Calculated properties

compound	space group	method	difference between the direct and fundamental band gaps (HSE06+SOC) [eV]	HSE06 band gap reduction due to spin-orbit coupling [eV]
InOI	Pmmn	HSE06 with spin-orbit coupling	0.13	0.19
NbSe$_{2}$I$_{2}$	C2/m	HSE06 with spin-orbit coupling	0.10	0.02
In$_{2}$GeI$_{4}$	Pbam	HSE06 with spin-orbit coupling	0.35	0.09
MgCdSi$_{2}$As$_{4}$	Pc	HSE06 with spin-orbit coupling	0.08	0.06
NaAlTe$_{2}$	I4/mcm	HSE06 with spin-orbit coupling	0.11	0.11
NaAuTe	P21/m	HSE06 with spin-orbit coupling	0.18	0.06
Ag2ZnI4	I-4	HSE06 with spin-orbit coupling	0.00	0.32
AgBi$_{2}$S$_{3}$Cl	P2$_{1}$/m	HSE06 with spin-orbit coupling	0.20	0.27
CuGaSi2As4	I-4	HSE06 with spin-orbit coupling	0.23	0.06